Simulation summary

Calculations on the (11-1) surface of two-layer pseudowollastonite (CaSiO3) in C2/c (ending in O over SiO, O and Ca) with r2SCAN yield a vertical relaxation of surface oxygen (negative towards the centre of the slab) of -0.20 angstrom. With r2SCAN, we obtain for the (100) surface of Sr2YInS5 in Cmc21 (ending in half a plane of Sr2YInS5 over Sr2YInS5) a vertical relaxation of surface strontium (negative towards the centre of the slab) of -0.29 angstrom, a vertical relaxation of surface indium (negative towards the centre of the slab) of -0.21 angstrom and a vertical relaxation of surface yttrium (negative towards the centre of the slab) of -0.38 angstrom. With r²SCAN+rVV10, we obtain for GdKS2(0001) surface in R-3m, no. 166 (terminated by a half-occupied layer of K, with S beneath) a vertical relaxation of surface potassium (negative towards the centre of the slab) of -0.30 angstrom. Calculations on cubic antiperovskite copper palladium nitride(111) surface (terminated by a half-occupied layer of N, with PdCu3 beneath) with r2SCAN yield a vertical relaxation of surface nitrogen (negative towards the centre of the slab) of -0.26 angstrom.